At the WC level, the neutral point defect Cᵢ in CaCH₂O₃Cl (C2/m) (32-atom simulation cell, with respect to the elemental phases) (remark: doubtful: it includes the strain energy of another functional's geometry) shows an E_f of 4.06 eV.